DFT results

* Au6 Bi2 In3 Sb1 (Cm): r2SCAN average bond length from Sb to its 7 closest atoms 2.958 Å, average bond length from Bi to its 7 closest atoms 3.046 Å